DFT (PBEsol) predicts that InAl4AsP4 (space group Imm2, No. 44) has an energy of formation of -0.47 eV per atom.